Q: What does HISS+SOC give for a (11-20)-oriented trigonal SrBeSbH surface in No. 156 (t_film = 8.4 Å)?
A: The ionization potential is 4.7 eV.

Task: estimate the hybrid DFT (HSE06) result for the (100) surface of Sr2MnO3Cl in P4/nmm (7.7 Å film).
Answer: calculated band-gap energy 2.1 eV

Task: estimate the DFT (LDA) result for a (100)-oriented tetragonal TaCoNi surface in No. 107 (t_film = 6.2 Å).
Answer: total magnetic moment per atom 0.1 μ_B/atom

Task: estimate the DFT-PBEsol result for a (110)-oriented tetragonal Rh4CoAl5 surface in No. 123 (t_film = 8.3 Å).
Answer: E_vac − E_F 4.9 eV